RhTiAs (F-43m) was studied in MACE-MPA-0 (machine-learned potential), where its bulk modulus equals 152 GPa.

Within r2SCAN+rVV10, Al3GaSeTe5 (Pm) is found to have a mean distance from the Al site to its 6 nearest neighbours of 2.966 Å.

PdSr2Se (R-3m) was studied in DFT-r2SCAN, where its volume equals 30.5 Å³ per atom.

PbSnIn8 (C2/m) (-2.4% biaxial strain in the (010) plane) was studied in DFT-r2SCAN, where its volume equals 26.8 Å³ per atom.

Within DFT-HSE06, Ga3PdLa (I4mm) (remark: without LO-TO splitting) is found to have a highest zone-center phonon of 216 cm⁻¹.

Within PET-OMAD-S+D3(BJ) (machine-learned potential), SnTiZrS6 (P3m1) (-1% uniaxial strain along [11-20]) (remark: without LO-TO splitting) is found to have a highest zone-center phonon of 374 cm⁻¹.

Within DFT-PBEsol, Zn4TaPN6 (Cm) (on the lattice of Zn4AsPN6) (remark: without LO-TO splitting) is found to have a highest zone-center phonon of 937 cm⁻¹.

Within optB88-vdW, Ti3S (Cmcm) (remark: doubtful: it includes the strain energy of another functional's geometry) is found to have a formation energy of -0.91 eV per atom.

CdMgSSe (Pmm2) (+0.8% biaxial strain in the (010) plane) was studied in DFT-r2SCAN, where its lowest optical phonon at the zone centre (negative if imaginary) equals 66.81 cm⁻¹, its mean lattice thermal conductivity at 300 K equals 9.732 W/(m K) and its mean lattice thermal conductivity at 300 K with a single isotope of each element equals 10.13 W/(m K).

Within DFT-PBEsol, GaAlN2 (R3m) (+1% biaxial strain in the (10-10) plane) is found to have an energy relative to the unstrained cell of 2.670 meV/atom and a mean in-plane stress, positive in tension of 3.871 GPa.

Within DFT-PBEsol, CuPt5Mg2 (I4/mmm) is found to have a bulk modulus of 197 GPa.

PtNb2Ta2 (Cm) was studied in r2SCAN+SOC (remark: doubtful: it includes the strain energy of another functional's geometry), where its formation energy equals -0.24 eV per atom.